According to r2SCAN, La₃N₂O₄Ru (space group Pc) has a spin polarisation of a current along its best direction of 0.0 %, a largest altermagnetic splitting of 0.00 eV, a mean altermagnetic splitting of 0.000 eV and a lead of the best altermagnetic order over the best other of -4.4 meV per magnetic atom. According to r²SCAN+rVV10, HMnO₄Sn (space group Cc) has a spin polarisation of a current along its best direction of 0.0 %, a largest altermagnetic splitting of 0.00 eV, a mean altermagnetic splitting of 0.000 eV and a lead of the best altermagnetic order over the best other of -1.2 meV per magnetic atom. At the r²SCAN+U level, paramontroseite VO2 (space group Pnma) shows a spin polarisation of a current along its best direction of 0.0 %, a largest altermagnetic splitting of 0.00 eV, a mean altermagnetic splitting of 0.000 eV and a lead of the best altermagnetic order over the best other of -14.6 meV per magnetic atom. At the r²SCAN+U level, PdCr2O4 (space group I41/amd) shows a spin polarisation of a current along its best direction of 0.0 %, a largest altermagnetic splitting of 0.00 eV, a mean altermagnetic splitting of 0.000 eV and a lead of the best altermagnetic order over the best other of -70.3 meV per magnetic atom. At the r2SCAN level, YFe4Ge2 (space group P42/mnm) shows a spin polarisation of a current along its best direction of 0.0 %, a largest altermagnetic splitting of 0.00 eV, a mean altermagnetic splitting of 0.000 eV and a lead of the best altermagnetic order over the best other of -52.8 meV per magnetic atom. At the r2SCAN level, Li₃O₄Ru (space group P2/c) shows a spin polarisation of a current along its best direction of 0.0 %, a largest altermagnetic splitting of 0.00 eV and a mean altermagnetic splitting of 0.000 eV. At the r2SCAN level, ScFeSi (space group Pnma) shows a spin polarisation of a current along its best direction of 0.0 %, a largest altermagnetic splitting of 0.00 eV, a mean altermagnetic splitting of 0.000 eV and a lead of the best altermagnetic order over the best other of -5.8 meV per magnetic atom. At the r²SCAN+U level, CoSbO4 (space group P21/c) shows a spin polarisation of a current along its best direction of 0.0 %, a largest altermagnetic splitting of 0.00 eV and a mean altermagnetic splitting of 0.000 eV. According to r²SCAN+U, Mn2TeO6 (space group P21/c) has a spin polarisation of a current along its best direction of 0.0 %, a largest altermagnetic splitting of 0.00 eV, a mean altermagnetic splitting of 0.000 eV and a lead of the best altermagnetic order over the best other of -13.7 meV per magnetic atom. At the r²SCAN+U level, Suzuki-type Cl₈CoLi₆ shows a spin polarisation of a current along its best direction of 0.0 %, a largest altermagnetic splitting of 0.00 eV and a mean altermagnetic splitting of 0.000 eV. According to r²SCAN+rVV10, Gd2CBr (space group P63/mmc) has a spin polarisation of a current along its best direction of 0.0 %, a largest altermagnetic splitting of 0.00 eV, a mean altermagnetic splitting of 0.000 eV and a lead of the best altermagnetic order over the best other of -11.1 meV per magnetic atom. At the r2SCAN level, GeMn₂Zn (space group P4/mmm) shows a spin polarisation of a current along its best direction of 0.0 %, a largest altermagnetic splitting of 0.00 eV, a mean altermagnetic splitting of 0.000 eV and a lead of the best altermagnetic order over the best other of 0.0 meV per magnetic atom. According to r²SCAN+U, CaO₄Ti₂ (space group Cmcm) has a spin polarisation of a current along its best direction of 0.0 %, a largest altermagnetic splitting of 0.00 eV, a mean altermagnetic splitting of 0.000 eV and a lead of the best altermagnetic order over the best other of -93.7 meV per magnetic atom. At the r²SCAN+U level, NiSO₄ (nickel sulfate) (space group Cmcm) shows a spin polarisation of a current along its best direction of 0.0 %, a largest altermagnetic splitting of 0.00 eV, a mean altermagnetic splitting of 0.000 eV and a lead of the best altermagnetic order over the best other of -2.4 meV per magnetic atom. At the r²SCAN+U level, FeMgO₂ (space group P1̄) shows a spin polarisation of a current along its best direction of 0.0 %, a largest altermagnetic splitting of 0.00 eV and a mean altermagnetic splitting of 0.000 eV. According to r²SCAN+rVV10, KMn2Ta2N5 (space group Cmc21) has a spin polarisation of a current along its best direction of 0.0 %, a largest altermagnetic splitting of 0.00 eV, a mean altermagnetic splitting of 0.000 eV and a lead of the best altermagnetic order over the best other of -7.1 meV per magnetic atom.